crystal; symmetry; case; method; remark; result
aqueous Si–F bond cleavage in Si(OH)F2-F by H2O with the assistance of HF; -; associative pathway, 3 additional explicit waters, etchant concentration 1 mol/L; ωB97M-V/SMD//B3LYP-D4; this method missed its lab check; reactant complex (RC) electronic energy relative to infinitely separated reactants -30.8 kJ/mol
reaction cyclo[C(CHCH3)CHCHCHCH]* → cyclo[C(CHCH2)CHCHCHCH]* + H* on Al-terminated Ni2Al3(10-11); -; -; harmonic transition-state theory on RPBE//rev-vdW-DF2; -; "log₁₀ of the forward rate constant kf (s⁻¹) at 200 °C 1.1; log₁₀ of the forward rate constant kf (s⁻¹) at 300 °C 3.2; log₁₀ of the forward rate constant kf (s⁻¹) at 400 °C 4.7; log10 of the reverse reaction rate per site in s⁻¹ at unit coverages and 300 °C 1.9; log10 of the reactive sticking probability at 300 °C -1.8"
bare W(110); -; "surface W atom (bonded to 10 W, and to N of the adsorbate; 0.2 Å above the adsorbate-free surface's top heavy atom; one of 3 alike) beside intact adsorbed SiH(NMe2)3, coverage 0.88 per nm²"; r2SCAN ΔSCF on r2SCAN+rVV10 geometries; "its lab check passed, but had no case like this; at best metastable, as a reacted form is lower"; "W 4f7/2 core-level binding energy (CLBE, Fermi-level reference, aligned to one measured peak) 31.36 eV; W 4f7/2 chemical shift referenced to the substrate's own W 4f7/2 line -0.03 eV; initial-state component of the W 4f7/2 binding energy shift with respect to the substrate line 0.12 eV; core-hole screening contribution to the W 4f7/2 BE shift relative to the substrate signal -0.15 eV"
bixbyite Y2O3; -; Ni on the Y site, Y site, CN = 6 (O), d_avg = 2.28 Å, M = 1 μB (q = -2), 0 μB (q = -3), metastable at q = -3; DD-r2SCAN; "it has rearranged away from the named sites; from an extrapolated curve; such barriers missed their lab check, and real ones can be far lower"; Marcus activation energy for electron capture by the defect in charge state -2 0.26 eV
the reaction Al(N(CH3)2)(EtCp)* → Al(EtCp)* + N(CH3)2* on Al/Ru-terminated RuAl(110); -; -; harmonic transition-state theory on rev-vdW-DF2; "this method missed its lab check on barriers; an adsorbate's ring lies on the surface, and has nearly left its metal"; "log₁₀ of the forward rate constant kf (s⁻¹) at 200 °C 3.8; log₁₀ of the forward rate constant kf (s⁻¹) at 300 °C 5.6; log₁₀ of the forward rate constant kf (s⁻¹) at 400 °C 6.8"
reaction Rh(EtCp)(cod)* + O* → Rh(EtCp)* + cyclo[CH(O)CH2CH2CHCHCH2CH2CH]* on Rh(111) precovered with 7.6 O per nm²; -; 1.57 nm² cell, cod: 1,5-cyclooctadiene; harmonic transition-state theory on rev-vdW-DF2; "this method missed its lab check on clean surfaces' barriers; includes a transfer of charge that depends on the cell, and is probably overstated; the layer has a lower arrangement that the search missed; the barrier may be too high, as the path starts above the reactants' lowest state; the layer rearranges into a higher form than its reference, and a lower one may exist; the search may have missed a lower arrangement of the layer; only an estimate, as no saddle converged; may be too fast, as any rise to the separated fragments isn't counted"; "common logarithm of the rate constant of the forward reaction in s⁻¹ per site, at 200 °C and unit coverages -12.8; common logarithm of the rate constant of the forward reaction in s⁻¹ per site, at 300 °C and unit coverages -8.3; common logarithm of the rate constant of the forward reaction in s⁻¹ per site, at 400 °C and unit coverages -5.2"
Cu; Fm-3m; ordered alloy formed by replacing 1 out of every 16 Cu atoms with Ru, Cu15Ru, no net charge, symmetry Im-3m, stretched along [110], other stresses zero; RPBE; -; true stress at 10% elongation 3.75 GPa
C; Fd-3m; B on C's site next to Si on C's site, charge 0, spin 1/2, about C3v symmetry, nucleus: C with 4 C at 1.53 to 1.54 Å, 4.8 Å from the atom with the most spin, mean of 3 alike; HSE06; -; "¹³C hyperfine A-tensor eigenvalue closest to zero 2.24 MHz; middle principal component of the carbon-13 HFC tensor (ordered by magnitude) 2.28 MHz; A(¹³C) principal value (largest in magnitude) 5.07 MHz; core polarisation term of the ¹³C isotropic HFCC -0.85 MHz"
am-Ga2O3; -; O atom (bonded to 3 Ga at 1.82 to 2.19 Å), non-defective cell, melt-quench realization 6; r²SCAN; "such values missed their lab check; a learned potential made the glass; the sign means little, as η is near 1"; "NQCC C_Q for ¹⁷O 4.72 MHz; electric-field-gradient (EFG) asymmetry η 0.92"
amorphous Ga-Zn oxide (Ga:Zn = 1:2); -; "Zn atom (bonded to 4 O; 2.46 Å from the defect) at interstitial H (charge -1; as a hydroxyl; nearest metals Zn at 2.2 Å, Zn at 2.4 Å, Zn at 2.5 Å, Zn at 2.6 Å and Zn at 2.7 Å)"; r²SCAN; "such values missed their lab check; a learned potential made the glass; metals trap two of the electrons, and in HSE06 such forms are almost never as stable as charge +1; includes a lasting rearrangement of the glass"; "electric quadrupole interaction constant C_Q(⁶⁷Zn) 27.0 MHz; electric-field-gradient (EFG) asymmetry η 0.85"
InGaZnO4 quenched into the amorphous state at 270 K ps⁻¹; -; "H that isn't a hydroxyl's at an O vacancy holding one H (charge 0; with one electron trapped on metals)"; HSE06 on r2SCAN geometries; "not checked against measurements; a learned potential made the glass; such forms are almost never the stable ones; some sites may ionize in a larger cell; some sites aren't minima in HSE06; some sites have a separate and much higher structure than the next lower charge's"; A_iso, ¹H (mean, 4 sites bonded to 2 Zn) 34 MHz
ZrSiO4; I41/amd; F on O's site next to a vacancy of Zr, charge 0, spin 1/2, about C1 symmetry, nucleus: Si with 4 O at 1.60 to 1.69 Å, 1.69 Å from the atom with the most spin; HSE06; "this charge is never the stable one; the isotropic part lacks core polarization"; "smallest-magnitude principal value of the ²⁹Si hyperfine tensor 30.9 MHz; ²⁹Si principal hyperfine coupling constant (intermediate in magnitude) 33.5 MHz; largest-magnitude principal value of the ²⁹Si hyperfine tensor 34.4 MHz"
polar orthorhombic (Pca21) Hf0.5Zr0.5O2 with La on 6.25% of the cation sites and Ta on 6.25% of the cation sites; -; clamped to the polar phase's (001) plane at -2% biaxial strain, in its own lowest orientation, one quasi-random Hf14Zr14La2Ta2O64 cell; r2SCAN+rVV10; -; "effective CN of Ta 6.5; mean bond length of tantalum atoms 2.043 Å; effective CN of O 3.3; mean bond length of oxygen atoms 2.135 Å"
single Sn adatom at a square-microfacet (A-type) step on the Ru(0001) surface; -; -; transition-state theory on PBEsol; the same calculation in r2SCAN+rVV10 missed its lab check on barriers; "rate constant k(25 °C) per path for terrace hops 6.9e+09 s⁻¹; rate constant k(100 °C) per path for terrace hops 2e+10 s⁻¹; rate constant k(250 °C) per path for terrace hops 6.9e+10 s⁻¹"
bare Mo(110) slab; -; Si atom (bonded to 2 H and 2 N, and to 2 Mo of the surface) of intact adsorbed SiH2(NMe2)2, adsorbate coverage of 0.89 per nm²; r2SCAN on r2SCAN+rVV10 geometries; -; "Si Bader charge (ground state) 2.06 e; Bader charge on core-ionised Si, counting the hole's positive charge 1.32 e; screening electrons gained by the adsorbate with the core hole (Bader count, which overstates charge transfer) 0.92"
(101) face of alpha-cristobalite SiO2 carrying 4.9 hydroxyls per square nanometre as single silanols; -; "I atom (bonded to Ga; accepting an H bond from O; one of 3 alike) of intact adsorbed GaI3, adsorbate coverage of 0.61 per nm²"; HSE06 ΔSCF on r2SCAN+rVV10 geometries; not checked against measurements; I 3d5/2 XPS chemical shift referenced to the I atom bonded to Ga in the free GaI3 molecule -0.91 eV
oxidation of the Ge-Si bond of GeH(SiH3)2-SiH3, a molecular model of SiGe, by CH₃C(O)OOH with HF in aqueous solution; -; 3 additional explicit water molecules, 1 M preassociated etchant, single-step oxidation; r2SCAN-D4/SMD//B3LYP-D4; "this method missed its lab check; the change with temperature is unreliable; ωB97M-V's barriers for Ge and SiGe are far above those from measured etch rates"; log10(k_Eyring/s⁻¹) per bond at 80 °C with 1 mol/L pre-associated etchant -0.4
amorphous InGaO_x (In/Ga = 1/5); -; "H atom (neighbours Ga at 1.58 Å (which has 4 O); nearest O at 2.46 and 2.54 Å) at an O vacancy holding one H (charge 0; as H on metal; the missing O was bonded to 3 Ga; nearest metals Ga at 1.8 Å, Ga at 2.1 Å, Ga at 2.1 Å, In at 3.2 Å and Ga at 3.4 Å)"; r²SCAN; "a learned potential made the glass; it may ionize in a larger cell; this form is never the stable one in HSE06"; local s spin magnetization inside the PAW sphere 0.019 electrons
BAs:Sn (F-43m, N_Sn = 5.7×10²⁰ cm⁻³, 1.56% of B sites); -; periodic charge-neutral doping, pristine r2SCAN lattice constants; r²SCAN; not checked against measurements; "average linear lattice expansion if the cell were free to relax 0.464 %; fractional lattice constant change divided by dopant number density 8.13 Å^3; computed energy gap change attributable purely to doping-induced lattice strain 0.015 eV"
BiSbTe3; P2/m; C on Sb's site, an ordered alloy; HSE06; "an unsure finite-size correction; spin-orbit coupling matters here, and is left out; a charge may not be stable; this method missed its lab check"; "(+/0) donor level above the valence band 0.31 eV; (+/0) donor level below the conduction band 0.33 eV; (0/-) acceptor level above the valence band 0.52 eV; (0/-) acceptor level below the conduction band 0.12 eV"
the reaction ZrBr* → Zr* + Br* on Si-terminated ZrSi2(021) (axes c < a < b); -; -; r2SCAN+rVV10//rev-vdW-DF2; the same calculation in rev-vdW-DF2 missed its lab check; activation barrier relative to the adsorbed reactant 1.26 eV
Hf0.25Zr0.75O2:Ga (Pca2₁, 12.5% cation-site substitution, 3.12% of O sites vacant for charge balance); -; fully relaxed (zero stress), one Zr21Hf7Ga4O62 SQS realization, single ferroelectric domain, Voigt axes 1 ∥ long lattice vector and 3 ∥ P counted from fluorite; r2SCAN+rVV10; "not checked against measurements; the polar phase is strongly distorted"; d33,f of a substrate-clamped film along the c axis -3.77 pm/V
germanium dangling bond back-bonded to three O atoms with an H atom added, near the interface of GeO2 on germanium(110); -; d_int = 2.0 Å (in a-GeO2, from interface #2); HISS; "one site in one model; shallow levels aren't counted; a lower structure may be missing"; q for all EF within the Ge band gap 0.00 e
amorphous In-Ga-Zn-O (In:Ga:Zn = 1:3:6); -; 21 Ga atoms, non-defective cell, melt-quench realization 7; r²SCAN; "not checked against measurements; a learned potential made the glass"; "width (standard deviation) of the distribution of initial-state 1s shifts over gallium atoms 0.19 eV; most negative Ga 1s core-level binding-energy shift from the average (initial-state approximation) -0.36 eV; maximum initial-state Ga 1s binding-energy shift relative to the mean over these atoms 0.33 eV"